Q: What does PBE give for the (110) surface of BeZnO2 (space group I-42d) (9.1 Å film)?
A: The mean distance to the nearest neighbour is 1.701 Å, the distance between the film's outermost nuclei is 7.944 Å and the shortest distance between two atoms is 1.538 Å.

Q: What does r2SCAN give for a (110) slab of half-Heusler hafnium nickel tin (6.5 Å film)?
A: The mean distance to the nearest neighbour is 2.567 Å, the distance between the film's outermost nuclei is 4.625 Å and the shortest distance between two atoms is 2.506 Å.

Q: What does PBEsol give for a (100) slab of strontium magnesium tungstate (Sr2MgWO6) (space group #87) (11.1 Å film)?
A: The mean distance to the nearest neighbour is 2.004 Å, the distance between the film's outermost nuclei is 10.62 Å and the shortest distance between two atoms is 1.809 Å.

Q: What does PBE+D3(BJ) give for a sheet of MoAsF (space group #160) (1 layer)?
A: The mean distance to the nearest neighbour is 2.314 Å, the height between the outermost atoms is 3.186 Å and the lattice constant a is 3.023 Å.

Task: estimate the PBEsol result for a (010) slab of PbZnS2 (space group #8) (3.8 Å film) (remark: doubtful: the cells may differ in a second way, such as a distortion that only some of them made, so their differences needn't come from the stated change).
Answer: mean distance to the nearest neighbour 2.357 Å, distance between the film's outermost nuclei 1.729 Å and shortest distance between two atoms 2.250 Å

Task: estimate the PBE result for a (11-20) slab of HfTaC2 (space group #166) (8.0 Å film).
Answer: mean distance to the nearest neighbour 2.176 Å, distance between the film's outermost nuclei 6.373 Å and shortest distance between two atoms 2.083 Å

Task: estimate the PBEsol result for a (100) slab of ordered W0.5Mo1.5N (space group #44) (8.4 Å film).
Answer: mean distance to the nearest neighbour 2.060 Å, distance between the film's outermost nuclei 6.595 Å and shortest distance between two atoms 1.976 Å

Task: estimate the PBE result for a (11-20) slab of ordered GaP0.6As0.4 (space group #160) (7.9 Å film).
Answer: mean distance to the nearest neighbour 2.382 Å, distance between the film's outermost nuclei 6.669 Å and shortest distance between two atoms 2.346 Å

Task: estimate the PBEsol result for a (110) slab of ordered In0.5Al0.5Sb (space group #122) (6.7 Å film).
Answer: mean distance to the nearest neighbour 2.701 Å, distance between the film's outermost nuclei 5.184 Å and shortest distance between two atoms 2.647 Å

Q: What does PBE give for the (010) surface of Hf4ZrN5 (space group Immm) (9.1 Å film)?
A: The mean distance to the nearest neighbour is 2.192 Å, the distance between the film's outermost nuclei is 6.960 Å and the shortest distance between two atoms is 2.110 Å.

Q: What does r2SCAN give for the (001) surface of RuRh (space group C2/m) (4.1 Å film)?
A: The mean distance to the nearest neighbour is 2.558 Å, the distance between the film's outermost nuclei is 2.259 Å and the shortest distance between two atoms is 2.515 Å.

Task: estimate the PBEsol result for the (11-20) surface of Y3Si2I (space group P-3m1) (4.1 Å film).
Answer: mean distance to the nearest neighbour 2.740 Å, distance between the film's outermost nuclei 2.286 Å and shortest distance between two atoms 2.638 Å

Q: What does LDA give for a (11-20) film of zirconium diboride (ZrB2) (about 9 Å thick, with Ti for the outermost Zr)?
A: The mean distance to the nearest neighbour is 1.974 Å, the height between the outermost atoms is 7.626 Å and the distance from a replaced site to the nearest atom of the rest of the film is 2.403 Å.

Task: estimate the r2SCAN result for a (010) slab of orthorhombic calcium chloride (space group #58) (16.2 Å film).
Answer: mean distance to the nearest neighbour 2.716 Å, distance between the film's outermost nuclei 15.33 Å and shortest distance between two atoms 2.657 Å

Q: What does PBEsol give for a (11-20) film of SrAlGe (about 11 Å thick (on the ordered crystal's own axes), with Ga for the outermost Al)?
A: The mean distance to the nearest neighbour is 2.767 Å, the height between the outermost atoms is 8.962 Å and the distance from a replaced site to the nearest atom of the rest of the film is 2.503 Å.

Task: estimate the PBEsol result for a (11-20) film of ThHg2 (about 7 Å thick, with In for the outermost Hg).
Answer: mean distance to the nearest neighbour 3.016 Å, height between the outermost atoms 5.272 Å and distance from a replaced site to the nearest atom of the rest of the film 2.923 Å

Task: estimate the PBE result for a sheet of ordered Al0.5Ga0.5Se.
Answer: mean distance to the nearest neighbour 2.466 Å, height between the outermost atoms 4.867 Å, lattice constant a 6.582 Å, mean distance from Ga to its 4 nearest neighbours 2.529 Å and mean distance from Al to its 4 nearest neighbours 2.468 Å

Q: What does PBE give for the (11-20) surface of WC-type NbN (space group P-6m2) (8.9 Å film)?
A: The mean distance to the nearest neighbour is 2.155 Å, the distance between the film's outermost nuclei is 7.205 Å and the shortest distance between two atoms is 2.053 Å.

Q: What does PBEsol give for a (110) slab of Nb2WMo2 (space group #12) (8.5 Å film)?
A: The mean distance to the nearest neighbour is 2.612 Å, the distance between the film's outermost nuclei is 7.190 Å and the shortest distance between two atoms is 2.523 Å.

Q: What does PBE give for a (0001) slab of hcp iridium (20.0 Å film)?
A: The mean distance to the nearest neighbour is 2.713 Å, the distance between the film's outermost nuclei is 17.68 Å and the shortest distance between two atoms is 2.696 Å.

Task: estimate the PBE result for a (010) slab of WIrO4 (space group #65) (6.8 Å film).
Answer: mean distance to the nearest neighbour 1.981 Å, distance between the film's outermost nuclei 6.080 Å and shortest distance between two atoms 1.958 Å

Task: estimate the PBEsol result for a (100) slab of TaSiAs (space group #129) (3.5 Å film).
Answer: mean distance to the nearest neighbour 2.468 Å, distance between the film's outermost nuclei 3.170 Å and shortest distance between two atoms 2.344 Å

Task: estimate the PBE result for a (110) slab of ordered Hf0.25Ti0.75N (space group #123) (8.7 Å film).
Answer: mean distance to the nearest neighbour 2.060 Å, distance between the film's outermost nuclei 6.732 Å and shortest distance between two atoms 1.960 Å

Task: estimate the PBE result for a (101) slab of tetragonal YBa2Cu3O6 (7.4 Å film).
Answer: mean distance to the nearest neighbour 2.012 Å, distance between the film's outermost nuclei 7.285 Å and shortest distance between two atoms 1.745 Å

Task: estimate the PBE result for the (11-20) surface of CdSnTe2 (space group R-3m) (8.9 Å film).
Answer: mean distance to the nearest neighbour 2.859 Å, distance between the film's outermost nuclei 7.622 Å and shortest distance between two atoms 2.806 Å

Task: estimate the LDA result for a (100) slab of Ag2PdSn (space group #59) (9.3 Å film).
Answer: mean distance to the nearest neighbour 2.736 Å, distance between the film's outermost nuclei 7.240 Å and shortest distance between two atoms 2.633 Å

Q: What does PBEsol give for a (110) film of scandium monosulfide (ScS) (about 9 Å thick, with La for the outermost Sc)?
A: The mean distance to the nearest neighbour is 2.571 Å, the height between the outermost atoms is 8.133 Å and the distance from a replaced site to the nearest atom of the rest of the film is 2.617 Å.

Q: What does PBE give for a (11-20) slab of ordered In0.5Al0.5P0.5Sb0.5 (space group #156) (4.3 Å film)?
A: The mean distance to the nearest neighbour is 2.463 Å, the distance between the film's outermost nuclei is 3.285 Å and the shortest distance between two atoms is 2.317 Å.

Q: What does r2SCAN give for a (10-10) slab of WZ aluminum arsenide (3.5 Å film)?
A: The mean distance to the nearest neighbour is 2.385 Å, the distance between the film's outermost nuclei is 1.657 Å and the shortest distance between two atoms is 2.385 Å.

Q: What does r2SCAN give for a (11-20) slab of K2PtC2 (space group #164) (5.1 Å film)?
A: The mean distance to the nearest neighbour is 2.007 Å, the distance between the film's outermost nuclei is 3.240 Å and the shortest distance between two atoms is 1.269 Å.

Task: estimate the PBE+D3(BJ) result for a sheet of antimony trisulfide (Sb2S3) (space group #166) (1 layer).
Answer: mean distance to the nearest neighbour 2.702 Å, height between the outermost atoms 6.511 Å and lattice constant a 3.864 Å

Q: What does PBEsol give for a (100) slab of lithium nickel oxide (LiNiO2) (space group #12) (4.7 Å film)?
A: The mean distance to the nearest neighbour is 1.831 Å, the distance between the film's outermost nuclei is 4.346 Å and the shortest distance between two atoms is 1.799 Å.